{"compound": "Janus MoSSe monolayer (Se-Mo-S, S facing up) on a single WSe₂ layer in AbA BcB registry", "system": "stacking listed bottom to top, anions in uppercase, layers strained to a common in-plane lattice constant", "method": "rev-vdW-DF2 in Quantum ESPRESSO on VASP's geometries", "remark": "not checked against measurements; a Janus layer's step is sensitive to this code's pseudopotentials", "electrostatic potential step (vacuum above minus below) [mV]": -752.8}
{"compound": "antiparallel bilayer of SnS2 on ZrS2 midway between AbC AcB and AbC BaC stacking", "system": "stacking listed bottom to top, anions in uppercase, layers strained to a common in-plane lattice constant", "method": "optB86b-vdW", "remark": "not checked against measurements", "electrostatic potential step (vacuum above minus below) [mV]": 17.2}
{"compound": "AbA BaB configuration of single-layer MoSSe atop single-layer MoSe₂ with the Se face of the Se-Mo-S sandwich in contact", "system": "stacking listed bottom to top, anions in uppercase, layers strained to a common in-plane lattice constant", "method": "rev-vdW-DF2", "remark": "not checked against measurements", "electrostatic potential step (vacuum above minus below) [mV]": -739.1, "interlayer shear mode of rigid layers [cm-1]": 19.4, "interlayer breathing mode of rigid layers [cm-1]": 32.5}
{"compound": "monolayer H-MoSTe (S-Mo-Te from bottom to top) on monolayer WSe₂ with AbA BaB stacking", "system": "stacking listed bottom to top, anions in uppercase, layers strained to a common in-plane lattice constant", "method": "rev-vdW-DF2 in Quantum ESPRESSO on VASP's geometries", "remark": "not checked against measurements; a Janus layer's step is sensitive to this code's pseudopotentials", "electrostatic potential step (vacuum above minus below) [mV]": 1320.9}